HSE06 on r2SCAN geometries run on amorphous indium gallium zinc oxide with an atomic ratio of In:Ga:Zn = 1:1:2, In atom (neighbours O at 2.13, 2.13, 2.16, 2.17 and 2.21 Å; nearest metal Zn at 2.95 Å; 6.56 Å from the defect) at an O vacancy holding one H (charge 0; as H on metal; the missing O was bonded to 1 In and 2 Zn; nearest metals Zn at 1.8 Å, Zn at 2.2 Å, Zn at 2.8 Å, In at 3.0 Å and Zn at 3.3 Å) (remark: a learned potential made the glass; it may ionize in a larger cell; this form is never the stable one in HSE06) finished: s-channel spin population in the atom's projector augmented-wave sphere = 0.005 electrons, p-projected spin density integrated over the atomic PAW sphere = 0.000 electrons, on-site d spin population (PAW sphere) = 0.001 electrons
LAK on r2SCAN geometries run on amorphous indium gallium zinc oxide with an atomic ratio of In:Ga:Zn = 3:1:2, Ga atom (neighbours O at 1.80, 1.87 and 1.88 Å; H at 1.67 Å; nearest metal Zn at 3.04 Å; 1.67 Å from the defect) at an O vacancy holding one H (charge 0; as H on metal; the missing O was bonded to 3 In and 1 Ga; nearest metals In at 2.0 Å, Ga at 2.1 Å, In at 2.2 Å, In at 2.3 Å and Zn at 3.2 Å) (remark: a learned potential made the glass; it may ionize in a larger cell; this form is never the stable one in HSE06) finished: s-channel spin population in the atom's projector augmented-wave sphere = 0.011 electrons, p-projected spin density integrated over the atomic PAW sphere = 0.022 electrons, on-site d spin population (PAW sphere) = 0.005 electrons
HSE06 on r2SCAN geometries run on amorphous InGaZnO4 of low density (5.53 g/cm³), O atom (neighbours Zn at 1.91 Å (which has 4 O), In at 2.04 Å (4 O), In at 2.09 Å (4 O); 1.81 Å from the defect) at an O vacancy (charge +1; the missing O was bonded to 3 In and 1 Zn; nearest metals In at 1.9 Å, Zn at 2.2 Å, In at 2.5 Å, In at 2.8 Å and In at 2.9 Å) (remark: a learned potential made the glass; this form is never the stable one in HSE06) finished: s-channel spin population in the atom's projector augmented-wave sphere = 0.010 electrons, p-projected spin density integrated over the atomic PAW sphere = 0.046 electrons
HSE06 on r2SCAN geometries run on glassy Ga2O3, O atom (neighbours Ga at 1.86 Å (which has 3 O), Ga at 1.88 Å (5 O), Ga at 1.91 Å (4 O); 2.6 Å from the defect) at an O vacancy holding one H (charge 0; as H on metal; the missing O was bonded to 3 Ga; nearest metals Ga at 1.9 Å, Ga at 2.0 Å, Ga at 3.0 Å, Ga at 3.0 Å and Ga at 3.0 Å) (remark: a learned potential made the glass; this form is never the stable one in HSE06) finished: s-channel spin population in the atom's projector augmented-wave sphere = 0.011 electrons, p-projected spin density integrated over the atomic PAW sphere = 0.054 electrons
r2SCAN run on non-crystalline In-Ga oxide of metal composition In:Ga = 3:1, O atom (neighbours Ga at 1.81 Å (which has 3 O), Ga at 1.90 Å (5 O), In at 2.28 Å (6 O); 2.92 Å from the defect) at an O vacancy (charge +1; the missing O was bonded to 2 In and 1 Ga; nearest metals Ga at 2.0 Å, In at 2.3 Å, In at 2.4 Å, Ga at 2.9 Å and In at 3.5 Å) (remark: a learned potential made the glass; it may ionize in a larger cell; this form is never the stable one in HSE06) finished: s-channel spin population in the atom's projector augmented-wave sphere = 0.004 electrons, p-projected spin density integrated over the atomic PAW sphere = 0.027 electrons
r2SCAN run on amorphous indium gallium zinc oxide with an atomic ratio of In:Ga:Zn = 2:1:1, In atom (neighbours O at 2.06, 2.07, 2.09, 2.15 and 2.19 Å; nearest metal In at 3.08 Å; 4.14 Å from the defect) at an O vacancy holding one H (charge 0; as H on metal; the missing O was bonded to 1 In, 1 Ga and 1 Zn; nearest metals Zn at 2.0 Å, Ga at 2.2 Å, In at 2.2 Å, Ga at 3.0 Å and Zn at 3.5 Å) (remark: a learned potential made the glass; the structure isn't a minimum in HSE06; it may ionize in a larger cell; this form is never the stable one in HSE06) finished: s-channel spin population in the atom's projector augmented-wave sphere = 0.003 electrons, p-projected spin density integrated over the atomic PAW sphere = 0.002 electrons, on-site d spin population (PAW sphere) = 0.001 electrons
r2SCAN run on amorphous indium gallium zinc oxide with an atomic ratio of In:Ga:Zn = 2:1:3, In atom (neighbours O at 2.10, 2.11, 2.12, 2.16 and 2.22 Å; nearest metal Ga at 3.08 Å; 2.45 Å from the defect) at an O vacancy (charge +1; the missing O was bonded to 2 In, 1 Ga and 1 Zn; nearest metals Ga at 1.8 Å, In at 2.3 Å, In at 2.4 Å, Zn at 2.5 Å and Ga at 3.2 Å) (remark: a learned potential made the glass; it may ionize in a larger cell; this form is never the stable one in HSE06) finished: s-channel spin population in the atom's projector augmented-wave sphere = 0.009 electrons, p-projected spin density integrated over the atomic PAW sphere = 0.006 electrons, on-site d spin population (PAW sphere) = 0.003 electrons
r2SCAN run on non-crystalline Ga-Zn oxide of metal composition Ga:Zn = 1:1, Ga atom (neighbours O at 1.83, 1.84, 1.85 and 1.89 Å; nearest metal Zn at 2.98 Å; 4.67 Å from the defect) at an O vacancy (charge +1; the missing O was bonded to 1 Ga and 2 Zn; nearest metals Ga at 1.7 Å, Zn at 2.0 Å, Zn at 2.1 Å, Zn at 2.9 Å and Zn at 3.8 Å) (remark: a learned potential made the glass; this form is never the stable one in HSE06) finished: s-channel spin population in the atom's projector augmented-wave sphere = 0.002 electrons, p-projected spin density integrated over the atomic PAW sphere = 0.002 electrons, on-site d spin population (PAW sphere) = 0.001 electrons
r2SCAN run on amorphous indium gallium zinc oxide with an atomic ratio of In:Ga:Zn = 1:1:4, Zn atom (neighbours O at 1.90, 1.92, 1.94 and 2.12 Å; nearest metal Zn at 2.66 Å; 3.96 Å from the defect) at interstitial H (charge 0; as H on metal; nearest metals Zn at 1.7 Å, Zn at 2.0 Å, Zn at 3.0 Å, Zn at 3.2 Å and In at 3.3 Å) (remark: a learned potential made the glass; the structure isn't a minimum in HSE06; this form is never the stable one in HSE06) finished: s-channel spin population in the atom's projector augmented-wave sphere = -0.002 electrons, p-projected spin density integrated over the atomic PAW sphere = -0.001 electrons, on-site d spin population (PAW sphere) = 0.008 electrons
LAK on r2SCAN geometries run on amorphous indium gallium zinc oxide with an atomic ratio of In:Ga:Zn = 1:3:2, H atom (neighbours Zn at 1.77 Å (which has 4 O); nearest O at 2.46 and 2.54 Å) with the most spin in its sphere at interstitial H (charge 0; as H on metal; nearest metals Zn at 1.8 Å, Ga at 2.4 Å, Ga at 2.6 Å, Ga at 3.1 Å and Ga at 3.3 Å) (remark: a learned potential made the glass; this form is never the stable one in HSE06) finished: s-channel spin population in the atom's projector augmented-wave sphere = 0.284 electrons
r2SCAN run on non-crystalline In-Ga oxide of metal composition In:Ga = 1:2, O atom (neighbours Ga at 1.88 Å (which has 4 O), In at 2.11 Å (5 O), In at 2.14 Å (5 O); 2.93 Å from the defect) at an O vacancy (charge +1; the missing O was bonded to 4 In; nearest metals In at 2.2 Å, In at 2.3 Å, In at 2.3 Å, Ga at 3.3 Å and Ga at 3.6 Å) (remark: a learned potential made the glass; it may ionize in a larger cell; this form is never the stable one in HSE06) finished: s-channel spin population in the atom's projector augmented-wave sphere = 0.010 electrons, p-projected spin density integrated over the atomic PAW sphere = 0.062 electrons
LAK on r2SCAN geometries run on amorphous indium gallium zinc oxide with an atomic ratio of In:Ga:Zn = 5:1:6, O atom (neighbours Zn at 1.90 Å (which has 3 O), Zn at 2.00 Å (4 O), In at 2.05 Å (4 O); 2.77 Å from the defect) at an O vacancy holding one H (charge 0; as H on metal; the missing O was bonded to 1 In and 3 Zn; nearest metals Zn at 1.9 Å, Zn at 2.0 Å, In at 2.2 Å, Zn at 2.2 Å and Zn at 3.1 Å) (remark: a learned potential made the glass; it may ionize in a larger cell; this form is never the stable one in HSE06) finished: s-channel spin population in the atom's projector augmented-wave sphere = 0.006 electrons, p-projected spin density integrated over the atomic PAW sphere = 0.022 electrons
r2SCAN run on amorphous Ga-Zn oxide (Ga:Zn = 1:2), Ga atom (neighbours O at 1.83, 1.86, 1.86 and 1.90 Å; nearest metal Ga at 3.00 Å; 2.71 Å from the defect) at interstitial H (charge 0; as H on metal; nearest metals Zn at 1.7 Å, Ga at 1.9 Å, Ga at 2.7 Å, Zn at 2.9 Å and Ga at 2.9 Å) (remark: a learned potential made the glass; the structure isn't a minimum in HSE06; this form is never the stable one in HSE06) finished: s-channel spin population in the atom's projector augmented-wave sphere = -0.001 electrons, p-projected spin density integrated over the atomic PAW sphere = -0.002 electrons, on-site d spin population (PAW sphere) = 0.000 electrons
HSE06 on r2SCAN geometries run on amorphous indium gallium zinc oxide with an atomic ratio of In:Ga:Zn = 4:2:3, O atom (neighbours Zn at 1.99 Å (which has 4 O), Zn at 2.00 Å (4 O), In at 2.10 Å (4 O), In at 2.21 Å (4 O); 2.78 Å from the defect) at an O vacancy (charge +1; the missing O was bonded to 2 In and 1 Zn; nearest metals In at 2.0 Å, Zn at 2.1 Å, In at 2.2 Å, Ga at 3.5 Å and In at 3.5 Å) (remark: a learned potential made the glass; it may ionize in a larger cell; this form is never the stable one in HSE06) finished: s-channel spin population in the atom's projector augmented-wave sphere = 0.018 electrons, p-projected spin density integrated over the atomic PAW sphere = 0.086 electrons
LAK on r2SCAN geometries run on amorphous indium gallium zinc oxide with an atomic ratio of In:Ga:Zn = 2:3:1, Zn atom (neighbours O at 1.88, 1.91, 2.09 and 2.18 Å; nearest metal Ga at 2.90 Å; 5.64 Å from the defect) at an O vacancy holding one H (charge 0; as H on metal; the missing O was bonded to 1 In and 2 Ga; nearest metals In at 2.0 Å, Zn at 2.2 Å, In at 3.1 Å, Ga at 3.2 Å and Ga at 3.2 Å) (remark: a learned potential made the glass; this form is never the stable one in HSE06) finished: s-channel spin population in the atom's projector augmented-wave sphere = 0.006 electrons, p-projected spin density integrated over the atomic PAW sphere = 0.020 electrons, on-site d spin population (PAW sphere) = 0.029 electrons
r2SCAN run on non-crystalline In-Zn oxide of metal composition In:Zn = 1:3, O atom (neighbours Zn at 1.98 Å (which has 3 O), Zn at 2.06 Å (4 O), In at 2.16 Å (5 O), Zn at 2.21 Å (4 O); 1.69 Å from the defect) at an O vacancy (charge +1; the missing O was bonded to 1 In and 3 Zn; nearest metals Zn at 1.6 Å, In at 2.1 Å, Zn at 2.1 Å, Zn at 2.5 Å and Zn at 3.1 Å) (remark: a learned potential made the glass; it may ionize in a larger cell; this form is never the stable one in HSE06) finished: s-channel spin population in the atom's projector augmented-wave sphere = 0.007 electrons, p-projected spin density integrated over the atomic PAW sphere = 0.046 electrons